Computed values

Compound	Symmetry	Functional	Result
lutetium titanate	No. 4	r2SCAN	shortest Ti–O bond length 1.77 angstrom; shortest Lu–O bond length 2.17 angstrom
Dion–Jacobson CsBa2Nb3O10	-	r2SCAN	shortest Nb–O bond length 1.75 angstrom; shortest Ba–O bond length 2.76 angstrom; shortest Cs–O bond length 3.22 angstrom
Y4ScSb5	No. 87	r2SCAN+rVV10	shortest Sc–Sb bond length 2.98 angstrom; shortest Y–Sb bond length 3.06 angstrom
Na2SbB3O8	No. 14	r2SCAN	shortest B–O bond length 1.37 angstrom; shortest Sb–O bond length 1.95 angstrom; shortest Na–O bond length 2.36 angstrom
Sc2RhSn	No. 123	r2SCAN	shortest Sc–Rh bond length 2.79 angstrom; shortest Sc–Sn bond length 3.16 angstrom
CsTb2Ag3Te5	No. 63	r2SCAN+rVV10	shortest Ag–Te bond length 2.76 angstrom; shortest Tb–Te bond length 3.07 angstrom; shortest Cs–Te bond length 3.78 angstrom
KHgCoCl5	C2/c	r2SCAN+U+rVV10	shortest Co–Cl bond length 2.27 angstrom; shortest Hg–Cl bond length 2.49 angstrom; shortest K–Cl bond length 3.09 angstrom
Sc8Ge3BiTe4	No. 166	r2SCAN	shortest Sc–Ge bond length 2.74 angstrom; shortest Sc–Bi bond length 2.89 angstrom; shortest Sc–Te bond length 2.91 angstrom
CsLiInBr3	No. 11	r2SCAN+rVV10	shortest Li–Br bond length 2.48 angstrom; shortest In–Br bond length 2.94 angstrom; shortest Cs–Br bond length 3.54 angstrom
Cs2SbBr6Cl	Fm-3m	r2SCAN+rVV10	shortest Sb–Br bond length 2.62 angstrom; shortest Br–Cl bond length 3.03 angstrom; shortest Cs–Br bond length 4.00 angstrom
Pd(BF4)2	C2/m	r2SCAN+rVV10	shortest B–F bond length 1.35 angstrom; shortest Pd–F bond length 2.18 angstrom
C13H12ClNO3S	No. 2	r2SCAN+rVV10	shortest H–N bond length 1.02 angstrom; shortest C–H bond length 1.08 angstrom; shortest C–O bond length 1.35 angstrom; shortest C–C distance 1.38 angstrom; shortest O–S bond length 1.44 angstrom; shortest C–Cl bond length 1.74 angstrom